DFT results

Task: estimate the optB86b-vdW result for a bilayer of GaSe-type Ga2SSe (S-Ga-Ga-Se from the bottom) on PtSe2 in AbC CaaC stacking (stacking sequence read from the bottom up, capital letters denote anions, lattice-matched by strain) (remark: not checked against measurements; sensitive to the choice of valence shells).
Answer: energy relative to AbC AbbA stacking 82.57 meV per unit cell and spacing of the atomic planes bounding the van der Waals gap 3.748 Å